Computed values

| compound | space group | case | theory | result |
|---|---|---|---|---|
| Pa2GeS | P4/mmm | - | r²SCAN, Reuss's bound at 300 K | r2SCAN Reuss-averaged bulk modulus at 300 K 118.1 GPa |
| barium gallium selenide (Ba2GaSe3) | P-1 | - | r²SCAN | atomic volume 36.0 Å3/atom |
| bismuth iron oxide (Bi4Fe2O9) | P-421c | - | r²SCAN+U | largest local moment 2.60 μB; spontaneous magnetization 0.00 T; min(E_non-FM) − EFM -7 meV per magnetic atom |
| tantalum technetium oxide (TaTcO4) | I41md | - | r²SCAN | ρ 8.36 g/cm3; energy above the lowest-energy combination of other phases 37 meV per atom; cohesion energy 6.63 eV per atom |
| terbium titanium tantalum nitride (TbTiTaN4) | P21/c | - | r²SCAN | ρ 9.19 g/cm3; energy above the lowest-energy combination of other phases -3 meV per atom; N(EF) 0.02 per eV per atom |
| hafnium cobalt phosphide (HfCoP) | Pnma | - | PBEsol+DMFT at 600 K with a fixed double counting, paramagnetic | DMFT bandgap Eg in the PM phase 0.0 eV; ratio of the DMFT effective mass to the band mass 1.20; coefficient of the T-linear electronic heat capacity per formula unit in DMFT 0.6 mJ/(mol K²); largest unscreened (instantaneous) local moment along one axis within DMFT 1.37 μB; maximum persistent local moment μ_loc (one Cartesian component, paramagnetic DMFT) 0.00 μB |
| MnZn2 | Fd-3m | (100) surface | r²SCAN | work function Φ 4.14 eV |
| La2Mg2Te5 | P-4m2 | - | PET-MAD, harmonic, on a structure that the potential relaxed and DFT didn't | lowest Γ-point optical phonon frequency from a machine-learned potential (negative if imaginary) 35 cm⁻¹; ω_max(Γ) (MLIP, no LO-TO splitting) 287 cm⁻¹; MLIP-predicted frequency of the softest cell-doubling mode (negative for an unstable mode) 18 cm⁻¹; largest imaginary phonon frequency from a machine-learning potential (given as negative, 0 if none) 0 cm⁻¹; MLIP maximum phonon frequency 287 cm⁻¹; first moment of the normalised phonon DOS from a machine-learned potential 121 cm⁻¹ |
| Ni3TeO6 | Pnnm | - | r²SCAN+U | magnetization M 0.00 Bohr magnetons per atom |
| Sr3(BO3)2 | R-3c | - | diffusion Monte Carlo on cohesion (with LDA's fixed nodes, against r²SCAN+rVV10) | DMC correction to E_coh -0.20 eV per atom |
| SbSiSe4 | C2/c | - | r²SCAN+rVV10 | magnetization M 0.00 Bohr magnetons per atom |
| Y3Cu4 | Cmcm | - | r²SCAN | ρ 6.23 g/cm3; cohesion energy 4.19 eV per atom |